Within r2SCAN+rVV10 shifted to the HSE06 gap, EuBr2 in P4/n is found to have a direct-transition absorption onset at α = 1 × 10⁴ cm⁻¹ of 3.51 eV, a theoretical E_onset − E_g of 0.18 eV, a direct-transition absorption onset at α = 10 × 10⁴ cm⁻¹ of 4.06 eV, a 589 nm absorption coefficient due to k-conserving transitions of 0.00 per μm and a photovoltaic efficiency limit of a 0.5 μm film from direct optical transitions of 1.4 %.
Within r2SCAN+rVV10 shifted to the HSE06 gap, CuSb2Xe4F20 in I-4 is found to have a direct-transition absorption onset at α = 1 × 10⁴ cm⁻¹ of 5.44 eV, a theoretical E_onset − E_g of 0.93 eV, a direct-transition absorption onset at α = 10 × 10⁴ cm⁻¹ of 6.82 eV, a 589 nm absorption coefficient due to k-conserving transitions of 0.00 per μm and a photovoltaic efficiency limit of a 0.5 μm film from direct optical transitions of 0.0 %.
Within r2SCAN shifted to the HSE06 gap, AgMgHg2F8 in P-1 is found to have a direct-transition absorption onset at α = 1 × 10⁴ cm⁻¹ of 2.96 eV, a theoretical E_onset − E_g of 0.01 eV, a direct-transition absorption onset at α = 10 × 10⁴ cm⁻¹ of 2.97 eV, a 589 nm absorption coefficient due to k-conserving transitions of 0.00 per μm and a photovoltaic efficiency limit of a 0.5 μm film from direct optical transitions of 2.8 %.
Within r2SCAN+rVV10 shifted to the HSE06 gap, C10H11ClO2 in P-1 is found to have a direct-transition absorption onset at α = 1 × 10⁴ cm⁻¹ of 4.06 eV, a theoretical E_onset − E_g of 0.01 eV, a direct-transition absorption onset at α = 10 × 10⁴ cm⁻¹ of 4.10 eV, a 589 nm absorption coefficient due to k-conserving transitions of 0.00 per μm and a photovoltaic efficiency limit of a 0.5 μm film from direct optical transitions of 0.0 %.
Within r2SCAN shifted to the HSE06 gap, Ho2SiO4S in Pbcm (remark: 4f levels left out) is found to have a direct-transition absorption onset at α = 1 × 10⁴ cm⁻¹ of 3.79 eV, a theoretical E_onset − E_g of 0.03 eV, a direct-transition absorption onset at α = 10 × 10⁴ cm⁻¹ of 4.05 eV, a 589 nm absorption coefficient due to k-conserving transitions of 0.00 per μm and a photovoltaic efficiency limit of a 0.5 μm film from direct optical transitions of 0.3 %.
C21H34O4SSi in P1 was studied in r2SCAN+rVV10 shifted to the HSE06 gap, where its direct-transition absorption onset at α = 1 × 10⁴ cm⁻¹ equals 4.99 eV, its theoretical E_onset − E_g equals 0.04 eV, its direct-transition absorption onset at α = 10 × 10⁴ cm⁻¹ equals 5.35 eV, its 589 nm absorption coefficient due to k-conserving transitions equals 0.00 per μm and its photovoltaic efficiency limit of a 0.5 μm film from direct optical transitions equals 0.0 %.
C2H6N2S in P-1 was studied in r2SCAN+rVV10 shifted to the HSE06 gap, where its direct-transition absorption onset at α = 1 × 10⁴ cm⁻¹ equals 5.09 eV, its theoretical E_onset − E_g equals 0.13 eV, its direct-transition absorption onset at α = 10 × 10⁴ cm⁻¹ equals 5.26 eV, its 589 nm absorption coefficient due to k-conserving transitions equals 0.00 per μm and its photovoltaic efficiency limit of a 0.5 μm film from direct optical transitions equals 0.0 %.
NiSnF6·6H2O in R-3 was studied in r2SCAN+U+rVV10 shifted to the HSE06 gap, where its direct-transition absorption onset at α = 1 × 10⁴ cm⁻¹ equals 6.10 eV, its theoretical E_onset − E_g equals 0.75 eV, its direct-transition absorption onset at α = 10 × 10⁴ cm⁻¹ equals 7.50 eV, its 589 nm absorption coefficient due to k-conserving transitions equals 0.00 per μm and its photovoltaic efficiency limit of a 0.5 μm film from direct optical transitions equals 0.0 %.
Rb3Ca2CdF9 in P-3m1 was studied in r2SCAN shifted to the HSE06 gap, where its direct-transition absorption onset at α = 1 × 10⁴ cm⁻¹ equals 8.22 eV, its theoretical E_onset − E_g equals 0.71 eV, its direct-transition absorption onset at α = 10 × 10⁴ cm⁻¹ equals 8.68 eV, its 589 nm absorption coefficient due to k-conserving transitions equals 0.00 per μm and its photovoltaic efficiency limit of a 0.5 μm film from direct optical transitions equals 0.0 %.
Within r2SCAN+rVV10 shifted to the HSE06 gap, CeBr2F in R3m is found to have a direct-transition absorption onset at α = 1 × 10⁴ cm⁻¹ of 4.43 eV, a theoretical E_onset − E_g of 0.16 eV, a direct-transition absorption onset at α = 10 × 10⁴ cm⁻¹ of 6.69 eV, a 589 nm absorption coefficient due to k-conserving transitions of 0.00 per μm and a photovoltaic efficiency limit of a 0.5 μm film from direct optical transitions of 0.0 %.
K2AmF6 in Immm was studied in r2SCAN shifted to the HSE06 gap, where its direct-transition absorption onset at α = 1 × 10⁴ cm⁻¹ equals 5.15 eV, its theoretical E_onset − E_g equals 1.54 eV, its direct-transition absorption onset at α = 10 × 10⁴ cm⁻¹ equals 5.94 eV, its 589 nm absorption coefficient due to k-conserving transitions equals 0.00 per μm and its photovoltaic efficiency limit of a 0.5 μm film from direct optical transitions equals 0.0 %.
Sr2Sc2(B2O5)(BO3)2 in P-1 was studied in r2SCAN shifted to the HSE06 gap, where its direct-transition absorption onset at α = 1 × 10⁴ cm⁻¹ equals 6.65 eV, its theoretical E_onset − E_g equals 0.18 eV, its direct-transition absorption onset at α = 10 × 10⁴ cm⁻¹ equals 6.95 eV, its 589 nm absorption coefficient due to k-conserving transitions equals 0.00 per μm and its photovoltaic efficiency limit of a 0.5 μm film from direct optical transitions equals 0.0 %.
Within r2SCAN+rVV10 shifted to the HSE06 gap, C2HCsN8 in Pc is found to have a direct-transition absorption onset at α = 1 × 10⁴ cm⁻¹ of 5.08 eV, a theoretical E_onset − E_g of 0.00 eV, a direct-transition absorption onset at α = 10 × 10⁴ cm⁻¹ of 5.44 eV, a 589 nm absorption coefficient due to k-conserving transitions of 0.00 per μm and a photovoltaic efficiency limit of a 0.5 μm film from direct optical transitions of 0.0 %.
Within r2SCAN shifted to the HSE06 gap, SrV2O6 in C2/c is found to have a direct-transition absorption onset at α = 1 × 10⁴ cm⁻¹ of 4.85 eV, a theoretical E_onset − E_g of 0.06 eV, a direct-transition absorption onset at α = 10 × 10⁴ cm⁻¹ of 4.98 eV, a 589 nm absorption coefficient due to k-conserving transitions of 0.00 per μm and a photovoltaic efficiency limit of a 0.5 μm film from direct optical transitions of 0.0 %.
Within r2SCAN shifted to the HSE06 gap, α-Li2MnSnS4 is found to have a direct-transition absorption onset at α = 1 × 10⁴ cm⁻¹ of 3.26 eV, a theoretical E_onset − E_g of 0.10 eV, a direct-transition absorption onset at α = 10 × 10⁴ cm⁻¹ of 3.56 eV, a 589 nm absorption coefficient due to k-conserving transitions of 0.00 per μm and a photovoltaic efficiency limit of a 0.5 μm film from direct optical transitions of 2.6 %.
C26H24N6O8 in P-1 was studied in r2SCAN+rVV10 shifted to the HSE06 gap, where its direct-transition absorption onset at α = 1 × 10⁴ cm⁻¹ equals 3.76 eV, its theoretical E_onset − E_g equals 0.45 eV, its direct-transition absorption onset at α = 10 × 10⁴ cm⁻¹ equals 4.00 eV, its 589 nm absorption coefficient due to k-conserving transitions equals 0.00 per μm and its photovoltaic efficiency limit of a 0.5 μm film from direct optical transitions equals 0.7 %.